hybrid DFT (HSE06) run on monoclinic SrCuZnF7 in P21/c finished: computed min. direct gap = 3.76 eV, crystallographic density Dx = 4.48 g/cm3
DFT (r2SCAN) run on monoclinic Ba2RuO6 in C2/m finished: formation energy = -1.92 eV per atom